Simulation summary

[DFT (PBEsol)] In₂S₂Se in C2/c, point defect Pb_In, 1 in 12: density of states within about 0.4 eV of the Fermi level = 0.096 states/eV per atom
[MVS] PtTe in R-3m: density of states within about 0.4 eV of the Fermi level = 0.416 states/eV per atom
[r2SCAN+rVV10] MnRh₂Ga in Fm-3m, point defect Ni_Mn, 25% Ni: density of states within about 0.4 eV of the Fermi level = 0.460 states/eV per atom, spin polarisation near the Fermi level = 35.76 %, net spin moment of the cell = 15.71 μB, largest spin moment on one atom = 3.877 μB
[DFT (r2SCAN)] Au₃Ag₂Zn₂ in C2/m, point defect Cu_Zn, 1 in 8: density of states within about 0.4 eV of the Fermi level = 0.245 states/eV per atom